DFT results

formula & symmetry & case & functional & remark & electron affinity (EA) [eV] & expt. \\
\hline
W3MoS8 & Pm & atomically thin sheet, 1 layer thick & HSE06+D3(BJ) & - & 3.90 & - \\
barium oxide (BaO) & P63/mmc & (10-10) surface, d_slab = 15.6 Å & DFT-r2SCAN & - & 0.81 & BaO (Fm-3m): electron affinity 1.3 eV \\
WMo3Se4Te4 & - & sheet & HSEsol & doubtful & 4.15 & - \\
Rb2ReCl6 & Fm-3m & (111) surface, d_slab = 11.5 Å & DFT-PBEsol & not the ground state & 4.23 & - \\
CsVCl6 & F-43m & (110) surface, d_slab = 10.6 Å & HISS & - & 6.01 & - \\
Cs3Au2Br & P4/mmm & (110) surface, d_slab = 8.9 Å & DFT-r2SCAN & - & 1.79 & - \\
FeGeOS & P212121 & (010) surface, 7.2 Å film & DFT-HSE06 & doubtful & 4.38 & - \\
rutile tin dioxide & - & (101) surface, d_slab = 13.3 Å & DFT-r2SCAN & - & 6.20 & SnO2 (P42/mnm): electron affinity 4.8 eV \\
RhClI2 & C2/m & sheet, 1 layer & HSE12s & - & 4.10 & - \\
Hf2N2O & P21/m & (010) surface, d_slab = 3.4 Å & r2SCAN+rVV10 & - & 2.53 & - \\
orthorhombic YVO3 & - & (001) surface, d_slab = 5.2 Å & HSE12s & doubtful: this k-mesh is coarse for a metal & 2.32 & - \\
Rb2CdZn2S4 & C2/m & (010) surface, d_slab = 3.9 Å & DFT-HSE06 & - & 1.51 & - \\